Calculated properties

orthorhombic Mo5W7 [No. 65]; DFT-r2SCAN; states at the Fermi level 0.46 per eV per atom
tetragonal Zn4AgCa2Si3 [No. 115]; DFT-r2SCAN; states at the Fermi level 0.23 per eV per atom
monoclinic IrNi5 [No. 8]; DFT-r2SCAN; states at the Fermi level 1.36 per eV per atom
Fe4NiPd3 [C2/m]; DFT-r2SCAN; states at the Fermi level 0.67 per eV per atom